First-principles data

Sc₄N₂S₃ [#12], compare: mixture by DFT (LDA) => volume in the local-density approximation 16.45 Å3/atom, E_f (LDA) -2.088 eV atom⁻¹